[DD-r2SCAN] baddeleyite-type hafnium oxide, C-H pair (C_O–Hᵢ), O site in a shell of 3 Hf, mean radius 2.08 Å, charge states +2 and +1 with net moments of 1 μB and 0 μB respectively (remark: it has rearranged away from the named sites; one charge is never the lowest (negative U); the host also self-traps holes; such values missed their lab check): vertical emission energy if radiative (hole capture at charge +1) = 1.75 eV, vertical photoionization energy (hole release from charge +2) = 4.12 eV